Calculated properties

Crystal; Case; Functional; Remark; Result
α-cristobalite SiO2(101) with 4.9 single silanols per nm²; "reaction O-AlMe(OiPr)* + H → O-AlMe(OCMe2)* + H2 (hydrogen abstraction by a radical; following O-H* + AlMe2(OiPr) → O-AlMe(OiPr)* + CH4; the grafted Al is bonded to one O and one OH of the surface), 1.63 nm² cell"; HSE06-D3(BJ)//r2SCAN+rVV10; not checked against measurements; "adsorption energy before reaction (negative if bound) 0.06 eV; reaction energy after desorption of the gaseous product, relative to the separated reactants -0.38 eV; E_rxn with the gaseous product still adsorbed, relative to the separated reactants -0.46 eV; desorption energy of the gas-phase product 0.08 eV"
Ge(110) surface with all other surface sites capped by H; reaction SiH3Cl(g) → SiH3* + Cl* (dissociative adsorption) at two bonded surface atoms (bare Ge and bare Ge), surface supercell of 1.36 nm²; RPBE//r2SCAN+rVV10; not checked against measurements; "adsorption energy before reaction (negative if bound) 0.20 eV; energy of reaction, from isolated reactants to product -0.61 eV"